Simulation summary

When monoclinic AgAuIn2N2I2 (C2, monoclinic) is calculated with PBE, the enthalpy of mixing ΔH_mix from the I212121 end members AgInNI and AuInNI is -7.211 meV per atom.